- amorphous mixed oxide of indium, gallium and zinc in the atomic proportions 1:3:6, Zn atom (bonded to 4 O at 1.89 to 2.10 Å) (the higher in coupling of 2 such), pristine, quenched model 8: LAK on r2SCAN geometries (remark: such values missed their lab check; a learned potential made the glass) nuclear quadrupole coupling constant C_Q of ⁶⁷Zn 32.4 MHz
- amorphous mixed oxide of indium, gallium and zinc in the atomic proportions 4:2:3, Zn atom (bonded to 4 O; to 5 O without the defect; 2.27 Å from the defect) at an O vacancy holding one H (charge -1; as H on metal; the missing O was bonded to 2 In and 2 Zn; nearest metals In at 1.7 Å, In at 2.1 Å, Zn at 2.3 Å, Zn at 2.3 Å and In at 3.2 Å): LAK on r2SCAN geometries (remark: such values missed their lab check; a learned potential made the glass; metals trap two of the electrons, and in HSE06 such forms are almost never as stable as charge +1) nuclear quadrupole coupling constant C_Q of ⁶⁷Zn 19.0 MHz